| Compound | Space group | Case | Functional | Volume per atom [Å3/atom] |
|---|---|---|---|---|
| Na4H3F | No. 221 | - | DFT (PBEsol) | 13.4 |
| Zr4Nb2C3N3 | No. 164 | - | DFT (PBEsol) | 11.7 |
| GeSi2 | C2/m | -1.5% biaxial strain in the (001) plane | DFT (PBEsol) | 20.6 |
| La2AgPbSb4 | No. 115 | - | LAK | 31.3 |